Formula  System  Method  Remark  Result
amorphous oxide with a metal composition of In:Ga:Zn = 2:3:1  O atom (bonded to 1 In, 1 Ga and 1 Zn; 3.05 Å from the defect) at an O vacancy holding one H (charge -1; as H on metal; the missing O was bonded to 1 In, 2 Ga and 1 Zn; nearest metals Ga at 1.6 Å, Ga at 1.8 Å, Zn at 2.5 Å, In at 2.8 Å and Ga at 3.3 Å)  LAK on r2SCAN geometries  such values missed their lab check; a learned potential made the glass; metals trap two of the electrons, and in HSE06 such forms are almost never as stable as charge +1  ¹⁷O quadrupolar coupling constant C_Q 4.26 MHz
gallium zinc oxide (amorphous, 1 Ga per 1 Zn)  O atom (bonded to 2 Ga and 1 Zn; 2.89 Å from the defect) at an O vacancy (charge 0; the missing O was bonded to 1 Ga and 3 Zn; nearest metals Zn at 1.6 Å, Ga at 1.6 Å, Zn at 1.8 Å, Ga at 3.0 Å and Zn at 3.0 Å)  LAK on r2SCAN geometries  such values missed their lab check; a learned potential made the glass  ¹⁷O quadrupolar coupling constant C_Q 4.67 MHz
indium zinc oxide (amorphous, 1 In per 2 Zn)  O atom (bonded to 5 Zn; 2.80 Å from the defect) at an O vacancy with one H 2.9 Å away (charge -1; as H on metal; the missing O was bonded to 4 Zn; the metals nearest to the vacant site are Zn at 1.5 Å, Zn at 1.6 Å, Zn at 1.8 Å, Zn at 2.3 Å and Zn at 3.2 Å)  LAK on r2SCAN geometries  such values missed their lab check; a learned potential made the glass; it may ionize in a larger cell; metals trap two of the electrons, and in HSE06 such forms are almost never as stable as charge +1  ¹⁷O quadrupolar coupling constant C_Q -1.72 MHz
amorphous In-Ga oxide (In:Ga = 3:1)  O atom (bonded to 4 In at 2.10 to 2.25 Å), defect-free, quenched sample 5  r2SCAN with semicore states  such values missed their lab check; a learned potential made the glass  ¹⁷O quadrupolar coupling constant C_Q -2.23 MHz
indium gallium oxide (amorphous, 1 In per 5 Ga)  O atom (bonded to 3 Ga; 3.87 Å from the defect) at an O vacancy with one H 2.2 Å away (charge -1; as H on metal; the missing O was bonded to 3 Ga; the metals nearest to the vacant site are Ga at 1.5 Å, Ga at 1.6 Å, Ga at 2.2 Å, In at 3.2 Å and Ga at 3.4 Å)  r²SCAN  such values missed their lab check; a learned potential made the glass; metals trap two of the electrons, and in HSE06 such forms are almost never as stable as charge +1  ¹⁷O quadrupolar coupling constant C_Q 5.76 MHz; η$_{Q}$ 0.16
indium gallium oxide (amorphous, 2 In per 1 Ga)  O atom (bonded to 4 In at 2.19 to 2.30 Å), defect-free, quenched sample 3  LAK on r2SCAN geometries  such values missed their lab check; a learned potential made the glass  ¹⁷O quadrupolar coupling constant C_Q 1.54 MHz
Ga$_{2}$O$_{3}$ (amorphous)  O atom (bonded to 3 Ga; 2.93 Å from the defect) at an O vacancy holding two H (charge +2; as one H on metal and a hydroxyl; the missing O was bonded to 3 Ga; nearest metals Ga at 1.8 Å, Ga at 1.8 Å, Ga at 2.3 Å, Ga at 2.9 Å and Ga at 3.3 Å)  LAK on r2SCAN geometries  such values missed their lab check; a learned potential made the glass  ¹⁷O quadrupolar coupling constant C_Q 5.11 MHz
amorphous In-Zn oxide (In:Zn = 2:1)  O atom (bonded to 3 In and 1 Zn; 2.73 Å from the defect) at an O vacancy holding one H (charge -1; as H on metal; the missing O was bonded to 3 In; nearest metals In at 1.8 Å, In at 2.1 Å, In at 2.7 Å, In at 3.5 Å and In at 3.6 Å)  LAK on r2SCAN geometries  such values missed their lab check; a learned potential made the glass; it may ionize in a larger cell; metals trap two of the electrons, and in HSE06 such forms are almost never as stable as charge +1  ¹⁷O quadrupolar coupling constant C_Q -1.91 MHz
amorphous Ga-Zn oxide (Ga:Zn = 2:1)  O atom (bonded to 3 Ga; 3.69 Å from the defect) at interstitial H (charge +1; as a hydroxyl; nearest metals Zn at 2.3 Å, Ga at 2.4 Å, Zn at 2.8 Å, Ga at 3.0 Å and Ga at 3.1 Å)  LAK on r2SCAN geometries  such values missed their lab check; a learned potential made the glass  ¹⁷O quadrupolar coupling constant C_Q 5.45 MHz
amorphous InGaZnO4 (cooled at 3 K/ps)  O atom (bonded to 2 In, 1 Ga and 1 Zn; 3.78 Å from the defect) at an O vacancy (charge +2; the missing O was bonded to 2 In and 2 Zn; nearest metals Zn at 2.1 Å, In at 2.2 Å, In at 2.3 Å, Zn at 2.5 Å and Ga at 2.7 Å)  LAK on r2SCAN geometries  such values missed their lab check; a learned potential made the glass; includes a lasting rearrangement of the glass  ¹⁷O quadrupolar coupling constant C_Q 2.05 MHz
amorphous oxide with a metal composition of In:Ga:Zn = 3:2:1  O atom (bonded to 3 In and 1 Ga; 2.60 Å from the defect) at an O vacancy (charge +2; the missing O was bonded to 4 In; nearest metals In at 2.2 Å, In at 2.4 Å, In at 2.5 Å, In at 2.5 Å and In at 3.0 Å)  LAK on r2SCAN geometries  such values missed their lab check; a learned potential made the glass  ¹⁷O quadrupolar coupling constant C_Q 3.24 MHz
indium gallium oxide (amorphous, 1 In per 2 Ga)  O atom (bonded to 1 In and 2 Ga; 3.85 Å from the defect) at an O vacancy (charge +2; the missing O was bonded to 1 In and 2 Ga; nearest metals Ga at 2.1 Å, Ga at 2.2 Å, In at 2.9 Å, In at 3.3 Å and Ga at 3.4 Å)  HSE06 on r2SCAN geometries  such values missed their lab check; a learned potential made the glass  ¹⁷O quadrupolar coupling constant C_Q 5.83 MHz
indium gallium oxide (amorphous, 1 In per 1 Ga)  O atom (bonded to 1 In and 2 Ga; 2.83 Å from the defect) at an O vacancy holding two H (charge +2; as one H on metal and a hydroxyl; the missing O was bonded to 2 In and 2 Ga; nearest metals Ga at 2.0 Å, In at 2.3 Å, Ga at 2.3 Å, In at 3.0 Å and In at 3.3 Å)  r²SCAN  such values missed their lab check; a learned potential made the glass  ¹⁷O quadrupolar coupling constant C_Q 4.73 MHz; η$_{Q}$ 0.47
gallium zinc oxide (amorphous, 1 Ga per 5 Zn)  O atom (neighbours Zn at 1.92 Å (which has 3 O), Zn at 1.92 Å (5 O), Zn at 1.95 Å (4 O), Zn at 1.96 Å (3 O); 2.53 Å from the defect) at an O vacancy holding one H (charge -1; as H on metal; the missing O was bonded to 4 Zn; nearest metals Zn at 1.6 Å, Zn at 1.7 Å, Zn at 1.7 Å, Zn at 2.2 Å and Zn at 3.5 Å)  LAK on r2SCAN geometries  such values missed their lab check; a learned potential made the glass; metals trap two of the electrons, and in HSE06 such forms are almost never as stable as charge +1  ¹⁷O quadrupolar coupling constant C_Q -1.35 MHz; η$_{Q}$ 0.47
indium zinc oxide (amorphous, 1 In per 5 Zn)  O atom (bonded to 4 Zn; 2.88 Å from the defect) at two interstitial H from a split H2 (charge 0; as one H on metal and a hydroxyl; the metals nearest to either H are Zn at 1.6 Å, Zn at 2.4 Å, Zn at 2.5 Å, In at 2.6 Å and In at 2.7 Å)  LAK on r2SCAN geometries  such values missed their lab check; a learned potential made the glass; includes a lasting rearrangement of the glass  ¹⁷O quadrupolar coupling constant C_Q -1.50 MHz
indium zinc oxide (amorphous, 5 In per 1 Zn)  O atom (bonded to 4 In; 3.64 Å from the defect) at interstitial H (charge -1; as a hydroxyl; nearest metals Zn at 2.4 Å, In at 2.6 Å, In at 2.9 Å, In at 3.0 Å and In at 3.0 Å)  LAK on r2SCAN geometries  such values missed their lab check; a learned potential made the glass; the structure isn't a minimum in HSE06; it may ionize in a larger cell; metals trap two of the electrons, and in HSE06 such forms are almost never as stable as charge +1; includes a lasting rearrangement of the glass  ¹⁷O quadrupolar coupling constant C_Q 0.73 MHz
amorphous In2O3  O atom (bonded to 4 In; 3.86 Å from the defect) at an O vacancy (charge 0; the missing O was bonded to 4 In; nearest metals In at 1.7 Å, In at 2.2 Å, In at 2.3 Å, In at 2.6 Å and In at 3.8 Å)  HSE06 on r2SCAN geometries  such values missed their lab check; a learned potential made the glass; it may ionize in a larger cell; includes a lasting rearrangement of the glass; the sign means little, as η is near 1  ¹⁷O quadrupolar coupling constant C_Q 2.95 MHz
amorphous oxide with a metal composition of In:Ga:Zn = 4:1:1  O atom (bonded to 1 In, 1 Ga and 2 Zn; 2.86 Å from the defect) at an O vacancy holding two H (charge +2; as one H on metal and a hydroxyl; the missing O was bonded to 3 In and 1 Zn; nearest metals In at 2.1 Å, In at 2.3 Å, Zn at 2.3 Å, In at 2.6 Å and Ga at 3.3 Å)  r²SCAN  such values missed their lab check; a learned potential made the glass  ¹⁷O quadrupolar coupling constant C_Q 4.00 MHz; η$_{Q}$ 0.64
amorphous Ga-Zn oxide (Ga:Zn = 5:1)  O atom (bonded to 2 Ga and 1 Zn; 2.63 Å from the defect) at an O vacancy holding two H (charge 0; as two H on metals; the missing O was bonded to 3 Ga; nearest metals Ga at 1.7 Å, Ga at 1.9 Å, Ga at 2.1 Å, Zn at 2.9 Å and Ga at 3.0 Å)  r²SCAN  such values missed their lab check; a learned potential made the glass  ¹⁷O quadrupolar coupling constant C_Q 5.61 MHz; η$_{Q}$ 0.39
amorphous oxide with a metal composition of In:Ga:Zn = 1:4:1  O atom (bonded to 3 Ga; 3.17 Å from the defect) at interstitial H (charge -1; as a hydroxyl; nearest metals Ga at 2.4 Å, Zn at 2.4 Å, Ga at 2.5 Å, Ga at 2.5 Å and In at 2.8 Å)  r²SCAN  such values missed their lab check; a learned potential made the glass; metals trap two of the electrons, and in HSE06 such forms are almost never as stable as charge +1  ¹⁷O quadrupolar coupling constant C_Q 5.39 MHz; η$_{Q}$ 0.19
amorphous In-Ga-Zn oxide (In:Ga:Zn = 3:1:1)  O atom (bonded to 2 In and 2 Zn; 3.18 Å from the defect) at interstitial H (charge -1; as a hydroxyl; nearest metals Zn at 2.5 Å, Ga at 2.7 Å, In at 2.7 Å, Zn at 2.7 Å and In at 2.9 Å)  r²SCAN  such values missed their lab check; a learned potential made the glass; it may ionize in a larger cell; metals trap two of the electrons, and in HSE06 such forms are almost never as stable as charge +1; the sign means little, as η is near 1  ¹⁷O quadrupolar coupling constant C_Q 1.40 MHz; η$_{Q}$ 0.95
amorphous In-Ga-Zn oxide (In:Ga:Zn = 1:3:2)  O atom (bonded to 3 Ga; 3.05 Å from the defect) at an O vacancy with one H 2.2 Å away (charge -1; as H on metal; the missing O was bonded to 3 Ga; the metals nearest to the vacant site are Ga at 1.6 Å, Ga at 1.6 Å, Ga at 2.5 Å, Ga at 3.2 Å and Ga at 3.3 Å)  LAK on r2SCAN geometries  such values missed their lab check; a learned potential made the glass; metals trap two of the electrons, and in HSE06 such forms are almost never as stable as charge +1  ¹⁷O quadrupolar coupling constant C_Q 5.20 MHz
amorphous oxide with a metal composition of In:Ga:Zn = 10:1:1  O atom (bonded to 4 In; 3.31 Å from the defect) at an O vacancy (charge +2; the missing O was bonded to 3 In and 1 Ga; nearest metals Ga at 2.0 Å, In at 2.3 Å, In at 2.4 Å, In at 2.9 Å and In at 3.5 Å)  LAK on r2SCAN geometries  such values missed their lab check; a learned potential made the glass; includes a lasting rearrangement of the glass  ¹⁷O quadrupolar coupling constant C_Q -2.49 MHz
amorphous oxide with a metal composition of In:Ga:Zn = 2:1:3  O atom (bonded to 1 Ga and 3 Zn at 1.84 to 2.15 Å), defect-free, quenched sample 6  r2SCAN with semicore states  such values missed their lab check; a learned potential made the glass  ¹⁷O quadrupolar coupling constant C_Q -3.14 MHz
gallium zinc oxide (amorphous, 1 Ga per 2 Zn)  O atom (bonded to 1 Ga and 3 Zn; 3.74 Å from the defect) at interstitial H (charge -1; as a hydroxyl; nearest metals Zn at 2.4 Å, Ga at 2.6 Å, Zn at 2.6 Å, Ga at 2.6 Å and Zn at 3.0 Å)  LAK on r2SCAN geometries  such values missed their lab check; a learned potential made the glass; metals trap two of the electrons, and in HSE06 such forms are almost never as stable as charge +1  ¹⁷O quadrupolar coupling constant C_Q 2.09 MHz
amorphous oxide with a metal composition of In:Ga:Zn = 1:2:1  O atom (bonded to 2 Ga and 1 Zn at 1.83 to 1.94 Å), defect-free, quenched sample 6  LAK on r2SCAN geometries  such values missed their lab check; a learned potential made the glass  ¹⁷O quadrupolar coupling constant C_Q 3.81 MHz